Si(100) (2×1) reconstructed surface with every dimer atom capped by one H, reaction Si-H* + HfCp2Me2 → Si-Me* + HfH(C5H5)2Me (HfCp2Me2 = bis(cyclopentadienyl)dimethylhafnium), 1.18 nm² cell by HSE06-D3(BJ)//r2SCAN+rVV10 (remark: r2SCAN+rVV10 missed its lab check on barriers) => ETS − EIS, with the adsorbed state as initial state (IS) 1.01 eV, apparent barrier (transition state vs. separated reactants) 0.32 eV